{"formula": "MgPSr3", "sg": "Pm-3m", "case": "substitutional Se on the P site (Se_{P}), 1 of 8 replaced", "xc": "r2SCAN+SOC", "density of states within about 0.4 eV of the Fermi energy [states/eV per atom]": 0.808}
{"formula": "Hf2S10TiV2", "sg": "P-3m1", "xc": "r2SCAN+rVV10", "density of states within about 0.4 eV of the Fermi energy [states/eV per atom]": 0.319, "spin polarization near EF [%]": 79.19, "maximum atom-resolved spin moment [μB]": 1.247}
{"formula": "N6ScTi5", "sg": "C2/m", "case": "substitutional S on the N site (S_{N}) (site 2 of 2), 1 of 24 replaced", "xc": "HSE06 hybrid DFT", "density of states within about 0.4 eV of the Fermi energy [states/eV per atom]": 0.294}
{"formula": "CFeGaMn2", "sg": "P4/mmm", "xc": "HSE06 hybrid DFT", "density of states within about 0.4 eV of the Fermi energy [states/eV per atom]": 0.256, "spin polarization near EF [%]": -3.38, "maximum atom-resolved spin moment [μB]": 3.406}
{"formula": "Hf5Si3", "sg": "P63/mcm", "xc": "SCAN+rVV10", "density of states within about 0.4 eV of the Fermi energy [states/eV per atom]": 0.460}
{"formula": "A15 Nb3Si", "sg": "Pm-3n", "case": "substitutional Sb on the Nb site (Sb_{Nb}), 1 of 24 replaced", "xc": "BEEF-vdW", "density of states within about 0.4 eV of the Fermi energy [states/eV per atom]": 0.849}
{"formula": "ordered YTe0.5Se0.5", "sg": "P63/mmc", "case": "substitutional P on the Se site (P_{Se}), 1 of 8 replaced", "xc": "DFT (PBEsol)", "density of states within about 0.4 eV of the Fermi energy [states/eV per atom]": 0.328}
{"formula": "AlMo3Nb3Pt", "sg": "R3", "case": "neutral Mo-on-Nb antisite defect (Mo_{Nb}), 32 atoms/cell", "xc": "r2SCAN+SOC", "density of states within about 0.4 eV of the Fermi energy [states/eV per atom]": 0.985}
{"formula": "CoPdHf3Si4", "sg": "Cm", "xc": "r2SCAN meta-GGA", "density of states within about 0.4 eV of the Fermi energy [states/eV per atom]": 0.444, "mixing energy relative to Co2Hf3Si4 and Pd2Hf3Si4 in the C2/m structure [meV per atom]": 20.61}
{"formula": "BaMoO6Sb", "sg": "P312", "case": "neutral Ba self-interstitial (Ba_{i}), 27 atoms/cell", "xc": "SCAN+rVV10", "density of states within about 0.4 eV of the Fermi energy [states/eV per atom]": 0.277}
{"formula": "PdTl2", "sg": "I4/mcm", "xc": "HSE12", "density of states within about 0.4 eV of the Fermi energy [states/eV per atom]": 0.314}
{"formula": "CoRhTa4", "sg": "P4/mcc", "case": "substitutional Al on the Co site (Al_{Co}), 1 of 4 replaced", "xc": "HISS", "density of states within about 0.4 eV of the Fermi energy [states/eV per atom]": 0.597}